{"formula": "α-quartz silica", "case": "lithium–carbon complex (Li_i–C_O), charge -1, atom: C with 3 Si at 1.75 to 1.77 Å, part of the defect", "xc": "r²SCAN ΔSCF", "remark": "such values missed their lab check", "C 1s core-level binding energy shift relative to substitutional C on the Si site in charge state 0 [eV]": -11.53, "initial-state term of ΔEB(C 1s) (reference: C on the Si site, defect charge 0) [eV]": -10.40, "final-state relaxation contribution to the C 1s BE shift (reference: C on the Si sublattice at charge 0) [eV]": -1.13}
{"formula": "hydroxylated anatase TiO2 (001) facet with 4.7 singly coordinated OH groups per nm²", "case": "C atom (in C6H18N3O3Ti; bonded to 3 H and N; one of 5 alike) of the adsorbed product of the step O-Ti(NMe2)3* + O3 → O-Ti(NMe2)2(NMeCH2-OOOH)* (earlier: Ti(NMe2)4 binds at O-H and loses NMe2 as HNMe2), adsorbed at a surface density of 0.78 × 10¹⁴ per cm²", "xc": "r²SCAN ΔSCF on r²SCAN+rVV10 geometries", "remark": "not checked against measurements; the real surface's full reconstruction is left out; the product may have lower forms", "C 1s core-level shift referenced to C with 3 H neighbours and one N neighbour in Ti(NMe2)4 vapour, averaged over 8 such atoms [eV]": 0.14, "initial-state part of the C 1s shift (relative to C bonded to 3 H and N in gaseous Ti(NMe2)4, a mean over 8 such atoms) [eV]": 0.92, "final-state (screening) part of the C 1s shift (relative to C bonded to 3 H and N in gaseous Ti(NMe2)4, a mean over 8 such atoms) [eV]": -0.78}
{"formula": "a-HfO2 (6.7 OH/nm²)", "case": "C atom (in C4H10AlO; bonded to 3 H and C; one of 2 alike) of the adsorbed product of the step O-H* + AlMe2(OiPr) → O-AlMe(OiPr)* + CH4, adsorbed at a surface density of 0.84 × 10¹⁴ per cm²", "xc": "r²SCAN ΔSCF on r²SCAN+rVV10 geometries", "remark": "not checked against measurements; one small patch, and a learned potential made the glass; the product may have lower forms", "C 1s ΔBE relative to C bound to 3 H and C in gas-phase DMAI [eV]": -0.62, "initial-state part of the C 1s shift (relative to C bonded to 3 H and C in gaseous AlMe2(OiPr)) [eV]": 0.28, "final-state (screening) contribution to the C 1s core-level binding-energy shift relative to C bonded to 3 H and C in gaseous AlMe2(OiPr) [eV]": -0.90}
{"formula": "SiO2/4H-SiC(1-100) stack", "case": "C atom (bonded to 4 Si at 1.87 to 1.89 Å; 3.2 Å from the defect's centre; 3.7 Å into the 4H-SiC from the interface) at a C vacancy (charge 0; 5.6 Å into the 4H-SiC from the interface) in a stack", "xc": "r²SCAN ΔSCF on HSE06 geometries", "remark": "atoms' shifts narrowly missed their lab check; one small model of the interface", "ΔEB(C 1s) relative to the same atom in the defect-free system [eV]": -0.20}
{"formula": "adsorbate-free β-Si3N4(0001)", "case": "C atom (bonded to 3 H and Si; one of 2 alike) of intact adsorbed SiMe2(NMe2)2, adsorbed at a surface density of 0.67 × 10¹⁴ per cm²", "xc": "HSE06 ΔSCF on r²SCAN+rVV10 geometries", "remark": "not checked against measurements; the surface is metastable, as it has a lower form; at best metastable, as a reacted form is lower", "C 1s BE shift referenced to C attached to 3 H and one Si in BDMADMS vapor [eV]": 0.74}
{"formula": "pristine MgO (100) facet", "case": "C atom (in C5HF6O2; bonded to O and 2 C; one of 2 alike) of reacted hexafluoroacetylacetone (enol) (split into C5HF6O2 (on Mg) and H (on O)), adsorbed at a surface density of 0.71 × 10¹⁴ per cm²", "xc": "r²SCAN ΔSCF on r²SCAN+rVV10 geometries", "remark": "not checked against measurements; other products may be lower; less sure, as electrons probably drifted into a level that the hole pulls down", "core-level C 1s binding-energy shift (relative to C bonded to O and 2 C in gaseous Hhfac, a mean over 2 such atoms) [eV]": -2.17, "final-state (screening) part of the C 1s shift (relative to C bonded to O and 2 C in gaseous Hhfac, a mean over 2 such atoms) [eV]": -1.31}
{"formula": "pristine Ta(110)", "case": "C atom (in C8H13Pt; bonded to 3 H and Pt) of reacted Pt(MeCp)Me3 (split into C8H13Pt (on Ta) and CH3 (on Ta)), adsorbed at a surface density of 0.81 × 10¹⁴ per cm²", "xc": "RPBE ΔSCF on r²SCAN+rVV10 geometries", "remark": "not checked against measurements; other products may be lower", "C 1s BE shift (adsorbate-free surface WF added, ref. C bonded to 3 H and Pt in MeCpPtMe3 gas) [eV]": -1.23}
{"formula": "adsorbate-free CoSi2(111) cut to expose an intact Si-Co-Si sandwich layer", "case": "C atom (in C8H21N2Si; bonded to 2 H, N and C; one of 4 alike) of reacted SiH2(NEt2)2 (split into C8H21N2Si (on Co and Si) and H (on Co)), adsorbed at a surface density of 0.91 × 10¹⁴ per cm²", "xc": "PBEsol ΔSCF on r²SCAN+rVV10 geometries", "remark": "not checked against measurements; other products may be lower", "core-level C 1s binding-energy shift (relative to C bonded to 2 H, N and C in gaseous SiH2(NEt2)2, after adding the adsorbate-free surface's work function) [eV]": -0.02}
{"formula": "hydroxylated monoclinic ZrO2(-111), with 4.5 bridging OH per nm²", "case": "C atom (bonded to H and 2 N; C-N 1.33 to 1.35 Å) of intact adsorbed 1,2,4-triazole, coverage 0.75 per nm²", "xc": "HSE06 ΔSCF on r²SCAN+rVV10 geometries", "remark": "not checked against measurements", "core-level C 1s binding-energy shift (relative to C bonded to H and 2 N in gaseous triazole, 1.32 and 1.36 Å from its heavy neighbours) [eV]": -0.76}
{"formula": "pristine Ir(111)", "case": "C atom (bonded to 3 H and Si; one of 3 alike) of intact adsorbed SiMe3(OH), adsorbed at a surface density of 0.98 × 10¹⁴ per cm²", "xc": "PBEsol ΔSCF on r²SCAN+rVV10 geometries", "remark": "not checked against measurements", "core-level C 1s binding-energy shift (relative to C bonded to 3 H and Si in gaseous SiMe3(OH), after adding the adsorbate-free surface's work function) [eV]": -0.55}
{"formula": "H-covered Ge(100)-p(2×1) with all dimers doubly occupied (one H per dimer Ge)", "case": "C atom (in C4H13N2Si; bonded to 3 H and N; one of 4 alike) of the adsorbed product of the step Ge-H* + SiH(NMe2)3 → Ge-SiH(NMe2)2* + HNMe2, adsorbed at a surface density of 0.78 × 10¹⁴ per cm²", "xc": "PBEsol ΔSCF on r²SCAN+rVV10 geometries", "remark": "not checked against measurements; the product may have lower forms", "C 1s BE shift relative to C coordinated to 3 H and one N in tris(dimethylamino)silane (TDMAS) vapor [eV]": -1.19}
{"formula": "p(2×2) asymmetric-dimer reconstruction of clean Si(100)", "case": "C atom (bonded to 3 H and C; one of 6 alike) of intact adsorbed SiH2(NHtBu)2, adsorbed at a surface density of 0.42 × 10¹⁴ per cm²", "xc": "HSE06 ΔSCF on r²SCAN+rVV10 geometries", "remark": "not checked against measurements; at best metastable, as a reacted form is lower", "core-level C 1s binding-energy shift (relative to C bonded to 3 H and C in gaseous SiH2(NHtBu)2) [eV]": -0.55}
{"formula": "clean cubic TaN(100) in a distorted geometry", "case": "C atom (bonded to 2 H, O and C; one of 4 alike) of intact adsorbed Si(OEt)4, adsorbed at a surface density of 0.65 × 10¹⁴ per cm²", "xc": "RPBE ΔSCF on r²SCAN+rVV10 geometries", "remark": "not checked against measurements; the thin slab distorts; the surface is metastable, as it has a lower form; the slab is probably too thin, so it may be 0.4 eV off; the hole is probably overscreened in this small cell", "core-level C 1s binding-energy shift (relative to C bonded to 2 H, O and C in gaseous Si(OEt)4, after adding the adsorbate-free surface's work function) [eV]": -1.37}
{"formula": "pristine Cu(111)", "case": "C atom (in C4H12N2Ti; bonded to 3 H and N; C-N 1.45 Å) of the adsorbed product of the step Ti(NMe2)3* → Ti(NMe2)2* + NMe2* (earlier: Ti(NMe2)4 dissociates at its bond to NMe2), adsorbed at a surface density of 1.14 × 10¹⁴ per cm²", "xc": "r²SCAN ΔSCF on r²SCAN+rVV10 geometries", "remark": "not checked against measurements; the product may have lower forms", "core-level C 1s binding-energy shift (relative to C bonded to 3 H and N in gaseous Ti(NMe2)4, a mean over 8 such atoms, after adding the adsorbate-free surface's work function) [eV]": 0.01, "initial-state part of the C 1s shift (relative to C bonded to 3 H and N in gaseous Ti(NMe2)4, a mean over 8 such atoms, after adding the adsorbate-free surface's work function) [eV]": 2.13, "final-state (screening) part of the C 1s shift (relative to C bonded to 3 H and N in gaseous Ti(NMe2)4, a mean over 8 such atoms, after adding the adsorbate-free surface's work function) [eV]": -2.12}
{"formula": "4H-silicon carbide", "sg": "P63mc, no. 186", "case": "iron at an interstitial site (Fe_i), 4H polytype, charge -2, atom: C with 4 Si at 1.78 to 1.95 Å and 1 Fe at 2.03 Å, 2.0 Å from the defect", "xc": "HSE06 ΔSCF on r²SCAN geometries", "remark": "such values missed their lab check", "ΔEB(C 1s) relative to the same site in the perfect lattice [eV]": -0.99, "C 1s core-level shift with respect to the site-averaged pristine bulk value [eV]": -1.02}
{"formula": "pristine Ru(0001)", "case": "C atom (bonded to H, 2 C and Hf; C-C 1.43 to 1.46 Å, C-Hf 2.38 Å) of intact adsorbed Hf(MeCp)2Me(OMe), adsorbed at a surface density of 0.63 × 10¹⁴ per cm²", "xc": "PBEsol ΔSCF on r²SCAN+rVV10 geometries", "remark": "not checked against measurements; partly dissociated, with a bond stretched by over 18%; at best metastable, as a reacted form is lower", "core-level C 1s binding-energy shift (relative to C bonded to H, 2 C and Hf in gaseous Hf(MeCp)2Me(OMe), a mean over 4 such atoms, after adding the adsorbate-free surface's work function) [eV]": -0.73}
{"formula": "pristine Mo(110)", "case": "C atom (in C6H6N; bonded to H and 2 C, and to Mo of the surface; C-C 1.43 to 1.45 Å, C-surface Mo 2.39 Å) of the adsorbed product of the step aniline → NHPh* + H* (aniline dissociates at a bond to H), adsorbed at a surface density of 0.89 × 10¹⁴ per cm²", "xc": "PBEsol ΔSCF on r²SCAN+rVV10 geometries", "remark": "not checked against measurements; the product may have lower forms", "core-level C 1s binding-energy shift (relative to C bonded to H and 2 C in gaseous aniline, C-C 1.39 to 1.40 Å, after adding the adsorbate-free surface's work function) [eV]": -0.59}
{"formula": "bare C54-TiSi2(001)", "case": "C atom (in C3H9Si; bonded to 3 H and Si, and to Ti of the surface) of reacted SiMe3F (split into C3H9Si (on Si and Ti) and F (on Ti)), coverage 0.64 per nm²", "xc": "r²SCAN ΔSCF on r²SCAN+rVV10 geometries", "remark": "not checked against measurements; the thin slab distorts; the surface is metastable, as it has a lower form; other products may be lower", "core-level C 1s binding-energy shift (relative to C bonded to 3 H and Si in gaseous SiMe3F, after adding the adsorbate-free surface's work function) [eV]": -1.78, "initial-state part of the C 1s shift (relative to C bonded to 3 H and Si in gaseous SiMe3F, after adding the adsorbate-free surface's work function) [eV]": 0.78, "final-state (screening) part of the C 1s shift (relative to C bonded to 3 H and Si in gaseous SiMe3F, after adding the adsorbate-free surface's work function) [eV]": -2.56}
{"formula": "pristine W(110)", "case": "C atom (bonded to H, 2 C and Ru, and to W of the surface) of intact adsorbed (benzene)(1,3-cyclohexadiene)ruthenium, adsorbed at a surface density of 0.88 × 10¹⁴ per cm²", "xc": "r²SCAN ΔSCF on r²SCAN+rVV10 geometries", "remark": "not checked against measurements; partly dissociated, with a bond stretched by over 18%", "core-level C 1s binding-energy shift (relative to C bonded to H, 2 C and Ru in gaseous Ru(C6H6)(chd), a mean over 6 such atoms, after adding the adsorbate-free surface's work function) [eV]": -0.98, "initial-state part of the C 1s shift (relative to C bonded to H, 2 C and Ru in gaseous Ru(C6H6)(chd), a mean over 6 such atoms, after adding the adsorbate-free surface's work function) [eV]": 1.41, "final-state (screening) part of the C 1s shift (relative to C bonded to H, 2 C and Ru in gaseous Ru(C6H6)(chd), a mean over 6 such atoms, after adding the adsorbate-free surface's work function) [eV]": -2.39}
{"formula": "a-InGaZnO4 (6.9 OH/nm²)", "case": "C atom (bonded to 3 H and N; one of 8 alike) of intact adsorbed Hf(NMe2)4, adsorbed at a surface density of 0.86 × 10¹⁴ per cm²", "xc": "r²SCAN ΔSCF on r²SCAN+rVV10 geometries", "remark": "not checked against measurements; one small patch, and a learned potential made the glass; the surface is metastable, as it has a lower form", "C 1s core-level shift (CLS) vs. C bonded to 3 H and N in gas-phase TDMAH, averaged over 8 such atoms [eV]": -0.49, "initial-state C 1s binding energy shift vs. C bonded to 3 H and N in gas-phase Hf(NMe2)4, mean of 8 such atoms [eV]": 0.31, "final-state part of the C 1s binding-energy shift vs. the mean of 8 C atoms bonded to 3 H and N in gas-phase Hf(NMe2)4 [eV]": -0.80}
{"formula": "pristine AlN (10-10) facet", "case": "C atom (in C9H17HfN2; bonded to H, 2 C and Hf; one of 5 alike) of reacted HfCp(NMe2)3 (split into C9H17HfN2 (on Al and N) and C2H6N (on Al)), adsorbed at a surface density of 0.59 × 10¹⁴ per cm²", "xc": "PBEsol ΔSCF on r²SCAN+rVV10 geometries", "remark": "not checked against measurements; other products may be lower", "C 1s chemical shift ΔEb against C with H, 2 C and Hf neighbours in HfCp(NMe2)3 vapour [eV]": 0.13}
{"formula": "gaseous tetrakis(isocyanato)silane (Si(NCO)4)", "case": "C atom (bonded to O and N; one of 4 alike), isolated molecule", "xc": "all-electron r²SCAN ΔSCF on r²SCAN+rVV10 geometries", "ΔEB(C 1s) relative to C bound to 4 H in CH4(g) [eV]": 4.75}
{"formula": "cubic diamond (carbon)", "case": "magnesium–beryllium complex (Mg_C–Be_C), charge -2, atom: C with 3 C at 1.51 to 1.55 Å, 1 Be at 1.61 Å and 1 Mg at 2.25 Å, 1.6 Å from the defect", "xc": "r²SCAN ΔSCF", "remark": "such values missed their lab check; one k-point can split like atoms by about 0.3 eV", "binding-energy shift of the C 1s photoemission peak from its position in the defect-free material [eV]": -3.05, "C 1s initial-state CLS vs. defect-free bulk [eV]": -3.12, "final-state contribution to the C 1s core-level shift relative to the perfect crystal [eV]": 0.07}
{"formula": "TiN(111) with a full NH adlayer extending the nitrogen sublattice", "case": "C atom (in C2H5Zn; bonded to 2 H, C and Zn) of the adsorbed product of the step N-H* + ZnEt2 → N-ZnEt* + C2H6, adsorbed at a surface density of 1.08 × 10¹⁴ per cm²", "xc": "r²SCAN ΔSCF on r²SCAN+rVV10 geometries", "remark": "not checked against measurements; an idealized termination; the product may have lower forms; the hole is probably overscreened in this small cell", "core-level C 1s binding-energy shift (relative to C bonded to 2 H, C and Zn in gaseous ZnEt2, after adding the adsorbate-free surface's work function) [eV]": -2.30, "final-state (screening) part of the C 1s shift (relative to C bonded to 2 H, C and Zn in gaseous ZnEt2, after adding the adsorbate-free surface's work function) [eV]": -1.43}
{"formula": "bare Co(0001)", "case": "C atom (in C7H10Pt; bonded to H and 2 C; one of 2 alike) of reacted Pt(MeCp)Me3 (split into C7H10Pt (on Co) and 2 × CH3 (on Co)), coverage 1.19 per nm²", "xc": "r²SCAN ΔSCF on r²SCAN+rVV10 geometries", "remark": "not checked against measurements; other products may be lower", "core-level C 1s binding-energy shift (relative to C bonded to H, 2 C and Pt in gaseous Pt(MeCp)Me3, a mean over 4 such atoms, after adding the adsorbate-free surface's work function) [eV]": -1.41, "initial-state part of the C 1s shift (relative to C bonded to H, 2 C and Pt in gaseous Pt(MeCp)Me3, a mean over 4 such atoms, after adding the adsorbate-free surface's work function) [eV]": 0.80, "final-state (screening) part of the C 1s shift (relative to C bonded to H, 2 C and Pt in gaseous Pt(MeCp)Me3, a mean over 4 such atoms, after adding the adsorbate-free surface's work function) [eV]": -2.21}
{"formula": "pristine Cu2O (111) facet", "case": "C atom (bonded to O and 2 C) of intact adsorbed hexafluoroacetylacetone (enol), adsorbed at a surface density of 0.81 × 10¹⁴ per cm²", "xc": "PBEsol ΔSCF on r²SCAN+rVV10 geometries", "remark": "not checked against measurements; another termination may be more stable; the surface is metastable, as it has a lower form; includes a rearrangement of the slab; at best metastable, as a reacted form is lower; less sure, as electrons probably drifted into a level that the hole pulls down", "C 1s binding energy shift relative to C bonded to O and 2 C in gas-phase Hhfac (heavy-atom neighbors at 1.31, 1.36 and 1.52 Å) [eV]": -2.81}
{"formula": "a-Ta2O5 (4.7 OH/nm²)", "case": "C atom (in C7H12NOZr; bonded to H, 2 C and Zr; one of 5 alike) of the adsorbed product of the step O-Zr(C5H5)(NMe2)2* + H2O → O-Zr(C5H5)(NMe2)(OH)* + HNMe2 (earlier: ZrCp(NMe2)3 binds at O-H and loses NMe2 as HNMe2), adsorbed at a surface density of 0.79 × 10¹⁴ per cm²", "xc": "r²SCAN ΔSCF on r²SCAN+rVV10 geometries", "remark": "not checked against measurements; one small patch, and a learned potential made the glass; the surface is metastable, as it has a lower form; the product may have lower forms", "ΔEB(C 1s) relative to C(H, 2 C, Zr) in gaseous ZrCp(NMe2)3 [eV]": -0.08, "initial-state part of the C 1s shift (relative to C bonded to H, 2 C and Zr in gaseous ZrCp(NMe2)3) [eV]": 0.58, "final-state (screening) part of the C 1s shift (relative to C bonded to H, 2 C and Zr in gaseous ZrCp(NMe2)3) [eV]": -0.66}
{"formula": "hydroxyl-terminated α-Al2O3(0001) at a bridging OH coverage of 15.3 nm⁻²", "case": "C atom (in a molecule with no bond to the surface; bonded to 3 C and Hf; one of 2 alike) of intact adsorbed Hf(MeCp)2Me(OMe), adsorbed at a surface density of 0.73 × 10¹⁴ per cm²", "xc": "HSE06 ΔSCF on r²SCAN+rVV10 geometries", "remark": "not checked against measurements", "core-level C 1s binding-energy shift (relative to C bonded to 3 C and Hf in gaseous Hf(MeCp)2Me(OMe)) [eV]": -0.86}